Compound  Symmetry  System  Method  Remark  Result
monoclinic ZrO2  P21/c  Gd on Zr's site, with the pure elements as reservoirs  HSE06  a hybrid suits this metal reservoir poorly; the guest's 4f shell is frozen; not checked against measurements  defect formation energy at mid-gap 1.36 eV; most stable charge state with the Fermi level at midgap -1 e; energy of formation for net charge -1 with the electron chemical potential at the VBM 3.99 eV
a-InGaZnO (In:Ga:Zn = 1:1:2)  -  Zn atom (bonded to 4 O; 3.60 Å from the defect) at an O vacancy holding one H (charge +1; as H on metal; the missing O was bonded to 2 In and 2 Zn; nearest metals In at 1.9 Å, Zn at 2.5 Å, In at 2.6 Å, Zn at 3.0 Å and Zn at 3.4 Å)  r²SCAN  such values missed their lab check; a learned potential made the glass  ⁶⁷Zn quadrupolar coupling constant C_Q 20.0 MHz; asymmetry parameter of the nuclear quadrupole interaction 0.32
LaTe2  Pma2  r2SCAN structure, axes b < a < c  r²SCAN  without dispersion, so weakly bound layers or chains may lie too far apart; its Fermi surface is small, so slight doping could change this greatly  Sharvin conductance per unit area through the (111) plane 0.0138 ×10¹⁵ S/m²
clean TiN(100)  -  tricarbonyl(trimethylenemethane)ruthenium adsorbed on a full inhibitor layer of butanal (bound by butanal → C4H7O* + ½ H2; 5.6 per nm²), less one molecule per cell,, A = 1.78 nm² per cell  transition-state theory on r2SCAN+rVV10  not checked against measurements; with estimated vibrations  Arrhenius E_des for intact molecular desorption at 250 °C 0.47 eV; log10 of the prefactor of molecular desorption in s⁻¹ at 250 °C 17.6; lg(k_des/s⁻¹), molecular desorption, T = 150 °C 11.9; lg(k_des/s⁻¹), molecular desorption, T = 250 °C 13.0
gaseous SbH2(vinyl)  -  name: dihydrido(vinyl)antimony  ωB97X-D3(BJ)  -  zero-point vibrational energy (ZPVE) 1.527 eV; smallest harmonic wavenumber 113 1/cm; highest ν_harm 3218 1/cm
GaInZnO4  R3m  Si_In center, ordered host, 1×10²⁰ defects per cm³ in charge state +1, excluding free-carrier scattering  PBEsol (partly with r2SCAN force constants) + T-matrix and Boltzmann transport  the same calculation in r2SCAN missed its lab check on dopants that give free carriers; the defect's scattering is probably a little low; the real, disordered material conducts heat much less well  lattice thermal conductivity perpendicular to the c axis at room temperature 22.3 W/m·K; phonon thermal conductivity parallel to the c-axis at room temperature 17.2 W/m·K
the reaction MoO(C6H6)* → Mo(C6H6)* + O* on Mo(111)  -  -  harmonic transition-state theory on r2SCAN+rVV10//rev-vdW-DF2  the same calculation in rev-vdW-DF2 missed its lab check on barriers  log₁₀ of the forward rate constant kf (s⁻¹) at 200 °C 4.6; log₁₀ of the forward rate constant kf (s⁻¹) at 300 °C 6.1; log₁₀ of the forward rate constant kf (s⁻¹) at 400 °C 7.2; common logarithm of the rate constant of the back reaction in s⁻¹ per site, at 300 °C and unit coverages 6.0
CHCHCHCHC(a) → CHCCHCHC(a) + H(a) on the Ru(10-11) facet  -  -  harmonic transition-state theory on r2SCAN+rVV10//rev-vdW-DF2  the same calculation in rev-vdW-DF2 missed its lab check on barriers; the saddle is mainly another motion than the bond's breaking  log₁₀ of the forward rate constant kf (s⁻¹) at 200 °C 4.8; log₁₀ of the forward rate constant kf (s⁻¹) at 300 °C 6.2; log₁₀ of the forward rate constant kf (s⁻¹) at 400 °C 7.2; common logarithm of the rate constant of the back reaction in s⁻¹ per site, at 300 °C and unit coverages 4.3
SiC  P6_3mc  germanium occupying the carbon site at a single Shockley fault with (3,1) stacking on the (0001) plane, 4H stacking, Zhdanov numbers ordered toward the Si-polar face, net charge 0, vs. its bulk k site  PBEsol on rescaled r2SCAN geometries (VASP)  not checked against measurements  site energy ΔE in a cubic stacking environment, 0.9 Å from the centre of the planar defect towards the cation-terminated face 0.011 eV; segregation energy E_seg (negative if favorable) in locally cubic stacking, 1.6 Å from the fault center on the anion-face side 0.022 eV; site energy ΔE in a hexagonal (h) stacking environment, 3.5 Å from the centre of the planar defect towards the cation-terminated face -0.008 eV
gaseous ZrPh(OMe)3  -  -  PBE0-D3(BJ)  -  dipole moment of the molecule, μ 2.18 D; E_HOMO -6.85 eV; computed ΔE_HOMO-LUMO 6.21 eV; ZPE 561.6 kJ/mol; S°_298 585 J/(mol K); harmonic frequency of the strongest IR band 1208 1/cm
bixbyite In2O3  Ia-3  Zr_In center, lowest-energy structure taken separately for each charge  DD-r2SCAN  not checked against measurements  min eig(Pij), elastic dipole tensor, q = +1, EF − E_VBM = 0 (positive for expansion) -0.9 eV; intermediate principal double-force moment of the defect (elastic dipole, positive = expansive), charge +1, Fermi level at the top of the valence band -0.1 eV; most positive principal value of the elastic dipole tensor for charge state +1, Fermi level pinned at the VBM (positive for an expansive defect) 0.4 eV
reaction cyclo[CH(SiH)CHCHCHCH]* → (Cp)* + SiH* on Sc/Si-terminated ScSi(010) (axes c < a < b)  -  -  rev-vdW-DF2  this method missed its lab check; the program warned about an electronic state; the saddle has no imaginary mode on a rigid slab  activation barrier relative to the adsorbed reactant 0.26 eV